Simulation summary

crystal  symmetry  system  theory  remark  result
Al1 As2 In2 Sb1  I$\bar{4}$m2  -  r²SCAN  -  harmonic average of the effective mass of holes over crystal directions 0.093 m_0
CaHgIn2F10  P-1  -  PBEsol  doubtful  harmonic average of the effective mass of holes over crystal directions 4.457 m_0
Cd4 Hg1 Se2 Te3  Imm2  -  r²SCAN  -  harmonic average of the effective mass of holes over crystal directions 0.160 m_0
B2 H6 Ra1  R3m  -  N12  -  harmonic average of the effective mass of holes over crystal directions 1.303 m_0
LiHfNO  Pmmn  -  PBEsol  doubtful  harmonic average of the effective mass of holes over crystal directions 0.427 m_0
F6 Hf1 Mg1  R$\bar{3}$  -  PBEsol  doubtful  harmonic average of the effective mass of holes over crystal directions 3.445 m_0
Pb4SSe2Te  R3m  -  optB88-vdW  doubtful  harmonic average of the effective mass of holes over crystal directions 0.123 m_0
vacancy-ordered double perovskite rubidium hexabromotellurate  Fm$\bar{3}$m  cell parameters taken from Cs$_2$TeBr$_6$  rSCAN  -  harmonic average of the effective mass of holes over crystal directions 1.765 m_0
Al2 As4 Ga3 Sb1  Imm2  -  WC  -  harmonic average of the effective mass of holes over crystal directions 0.106 m_0
AcLaTl2Se2S2  P2/m  -  PBEsol  -  harmonic average of the effective mass of holes over crystal directions 0.331 m_0; Voigt–Reuss–Hill shear modulus 20.68 GPa; Hill-averaged Young's modulus 53.10 GPa; Γ-point frequency of the computational cell's topmost phonon branch 222.8 cm^-1; ΔH$_{mix}$ relative to AcLaTl$_2$Se$_4$ (P2/m) and AcLaTl$_2$S$_4$ (P2/m) 3.705 meV/atom; Poisson's ratio (Voigt–Reuss–Hill average) 0.284
In1 N4 Sc2 Y1  R3m  -  r²SCAN  doubtful  harmonic average of the effective mass of holes over crystal directions 0.425 m_0
Al5 As1 P4  I$\bar{4}$  -  r²SCAN  -  harmonic average of the effective mass of holes over crystal directions 0.347 m_0
Cl5 F1 Na2 Sn1  Cm  -  SG4  -  harmonic average of the effective mass of holes over crystal directions 4.423 m_0
LiAsN2  I-42d  -  HSE06  doubtful  harmonic average of the effective mass of holes over crystal directions 1.498 m_0
Al4 In1 P3 Se3  Pmm2  -  r²SCAN  -  harmonic average of the effective mass of holes over crystal directions 0.930 m_0
Cl6 Mg1 Rb1 Sc1  P312  -  r2SCAN+rVV10  doubtful  harmonic average of the effective mass of holes over crystal directions 3.032 m_0
SrSnTeO6  P312  -  mBJ  doubtful  harmonic average of the effective mass of holes over crystal directions 6.121 m_0
Au1 Ca1 O2  C2/m  -  WC  -  harmonic average of the effective mass of holes over crystal directions 0.621 m_0
Bi2 S4 Sr1  R$\bar{3}$m  -  LDA  -  harmonic average of the effective mass of holes over crystal directions 0.387 m_0
Br6 F3 La2 Y1  C2/m  -  rev-vdW-DF2  doubtful  harmonic average of the effective mass of holes over crystal directions 1.837 m_0
Mg1 Sn1 Te4 Zn2  I$\bar{4}$  -  PBEsol  -  harmonic average of the effective mass of holes over crystal directions 0.583 m_0; C$_{11}$ 51.34 GPa; C$_{12}$ 35.49 GPa; C$_{13}$ 34.31 GPa; C$_{33}$ 40.49 GPa
Hf1 In2 Mg1 O6  R3  -  r²SCAN  -  harmonic average of the effective mass of holes over crystal directions 2.607 m_0; Γ-point frequency of the computational cell's topmost phonon branch 669.4 cm^-1
Lu1 O4 Sb1  I4$_1$/a  -  r2SCAN+D3(BJ)-ATM  doubtful  harmonic average of the effective mass of holes over crystal directions 2.818 m_0
Ca4N2HCl  R-3m  -  r2SCAN+D3(BJ)-ATM  doubtful  harmonic average of the effective mass of holes over crystal directions 2.930 m_0